Simulation summary

When monoclinic InAlN2 (Cm, No. 8) ((001) biaxial strain, ε = -0.75%) is calculated with vdW-DF2, the hole effective mass (harmonic mean over directions) is 0.461 m_0.
When trigonal Zn3CdMg2O6 (P3m1, No. 156) is calculated with r²SCAN+D4, the hole effective mass (harmonic mean over directions) is 1.190 m_0.
When monoclinic SnSc2SiO7 (Cm, No. 8) is calculated with DFT (PBEsol), the hole effective mass (harmonic mean over directions) is 2.148 m_0.
We ran DFT (PBEsol) on Ta3VO10 (Pm) (at 6 GPa) and found that its hole effective mass (harmonic mean over directions) is 1.878 m_0.
When a freestanding sheet of SnGeHf2O6 (biaxially strained in plane by +1.5%) is calculated with SCAN, the hole effective mass (harmonic mean over directions) is 1.299 m_0.
When matlockite-type SrFBr (P4/nmm) is calculated with PBE+D3(BJ) (remark: doubtful), the hole effective mass (harmonic mean over directions) is 1.230 m_0.
We ran LAK on tetragonal RuNa4O4 (I4/m, No. 87) and found that its hole effective mass (harmonic mean over directions) is 4.375 m_0 and its largest local spin magnetic moment μ_spin is 1.307 μB.
When rhombohedral ZnGaInO4 (R3m, No. 160) (+1.5% biaxial strain in (0001), no Poisson relaxation) is calculated with DFT (r2SCAN) (remark: doubtful), the hole effective mass (harmonic mean over directions) is 1.207 m_0.
We ran GLLB-SC on a freestanding sheet of MoW2S6 (biaxially strained in plane by +1%) (remark: doubtful) and found that its hole effective mass (harmonic mean over directions) is 0.435 m_0.
When AlGaN2 (P3m1) is calculated with MS2, the hole effective mass (harmonic mean over directions) is 0.637 m_0.
We ran DFT (PBEsol) on MnNiF4 (Cmmm) (remark: doubtful) and found that its hole effective mass (harmonic mean over directions) is 2.712 m_0.
When orthorhombic SnSiO3 (Amm2, No. 38) is calculated with DFT (LDA), the hole effective mass (harmonic mean over directions) is 1.066 m_0.